## Mo3Ti2Si4 (P21/c)
hybrid DFT (HSE06) results
density of states within about 0.4 eV of the Fermi level: 0.506 states/eV per atom

## Al5Ga4Zn (P-1), substitutional silicon impurity at the gallium site (Si_Ga) (site 2 of 2), 1 out of 20
DFT (r2SCAN) results
density of states within about 0.4 eV of the Fermi level: 0.339 states/eV per atom

## GaCaSrSi (Amm2), substitutional tungsten impurity at the calcium site (W_Ca), 1 out of 7
OFR2 results
density of states within about 0.4 eV of the Fermi level: 0.525 states/eV per atom

## Sn2Cu2AgNi3 (P-4m2), substitutional zinc impurity at the silver site (Zn_Ag), 1 out of 4
SCAN+rVV10 results
density of states within about 0.4 eV of the Fermi level: 0.494 states/eV per atom

## GaCa5Ge2 (I4/mcm)
DFT (r2SCAN) results
density of states within about 0.4 eV of the Fermi level: 0.596 states/eV per atom

## Al2Ta5ZrC4 (P-3m1)
HISS results
density of states within about 0.4 eV of the Fermi level: 0.190 states/eV per atom

## MoNbTi6C4 (R3m), substitutional lead impurity at the titanium site (Pb_Ti) (site 1 of 2), 1 out of 12
HSE03 results
density of states within about 0.4 eV of the Fermi level: 0.523 states/eV per atom

## Pt6SnPb (P4/mmm)
rSCAN results
density of states within about 0.4 eV of the Fermi level: 0.321 states/eV per atom

## YLa6S8 (I4/mmm), neutral yttrium self-interstitial (Y_i), 30-atom host supercell
HSEsol results
density of states within about 0.4 eV of the Fermi level: 0.404 states/eV per atom

## L12 AuCu3 (Pm-3m), Pb substituting for Au, 1 in 8
HSEsol results
density of states within about 0.4 eV of the Fermi level: 0.221 states/eV per atom

## Al3Ni4Hf (P4/mmm), neutral vacancy on the hafnium sublattice (V_Hf), 32-atom host supercell
HISS results
density of states within about 0.4 eV of the Fermi level: 0.373 states/eV per atom

## Bi3SeS3 (P21/m), substitutional nitrogen impurity at the selenium site (N_Se), 1 out of 4
DFT (PBEsol) results
density of states within about 0.4 eV of the Fermi level: 0.168 states/eV per atom

## CsVS3 (P-1), Ba substituting for Cs, 25% Ba
r2SCAN-L results
density of states within about 0.4 eV of the Fermi level: 0.300 states/eV per atom
spin polarisation near the Fermi level: 5.61 %
net spin moment of the cell: 2.999 μB
largest spin moment on one atom: 0.949 μB

## SnCu2AgSe4 (I-42m), substitutional manganese impurity at the tin site (Mn_Sn), 1 out of 4
DFT (PBEsol) results
density of states within about 0.4 eV of the Fermi level: 0.514 states/eV per atom
spin polarisation near the Fermi level: 5.81 %
net spin moment of the cell: 2.196 μB
largest spin moment on one atom: 2.872 μB

## Ta2Zr3Ge3 (P63/mcm)
DFT (PBEsol) results
density of states within about 0.4 eV of the Fermi level: 0.595 states/eV per atom

## AlCr4Te8 (F-43m)
DFT (PBEsol) results
density of states within about 0.4 eV of the Fermi level: 0.334 states/eV per atom
spin polarisation near the Fermi level: 64.81 %
largest spin moment on one atom: 2.927 μB

## CuNi4Co3 (P4mm)
DFT (PBEsol) results
density of states within about 0.4 eV of the Fermi level: 1.197 states/eV per atom
spin polarisation near the Fermi level: -60.94 %
shear modulus (Hill average): 103.4 GPa
Young's modulus (Hill average): 268.9 GPa
elastic constant C11: 407.5 GPa
elastic constant C12: 81.27 GPa

## TiHf2NbO8 (P1), neutral O vacancy (site 4 of 4), 36-atom cell
DFT (PBEsol) results
density of states within about 0.4 eV of the Fermi level: 0.474 states/eV per atom
spin polarisation near the Fermi level: 30.67 %
net spin moment of the cell: 1.856 μB
largest spin moment on one atom: 0.328 μB

## InPd3 (Pm-3m)
SOGGA11 results
density of states within about 0.4 eV of the Fermi level: 0.743 states/eV per atom

## ordered NbMoS1.5Se2.5 (P3m1), substitutional tantalum impurity at the niobium site (Ta_Nb) (site 2 of 2), 1 out of 6
r2SCAN+rVV10 results
density of states within about 0.4 eV of the Fermi level: 0.404 states/eV per atom

## Rb4Fe2S5 (P-1), neutral Rb vacancy (next to 6 S), 44-atom cell
DFT (PBEsol) results
remark: not the ground state
density of states within about 0.4 eV of the Fermi level: 0.496 states/eV per atom
spin polarisation near the Fermi level: 15.50 %
net spin moment of the cell: 22.88 μB
largest spin moment on one atom: 2.834 μB

## Zr2Nb2Pd (I4/mmm), neutral Pd vacancy, 25-atom cell
rSCAN results
density of states within about 0.4 eV of the Fermi level: 0.946 states/eV per atom

## Ge2Si7C (R3m), neutral Si vacancy (site 5 of 7), 30-atom cell
GFN1-xTB (tight binding) results
density of states within about 0.4 eV of the Fermi level: 0.334 states/eV per atom

## Ga5Ba5Si (P-6m2)
r2SCAN+SOC results
density of states within about 0.4 eV of the Fermi level: 0.384 states/eV per atom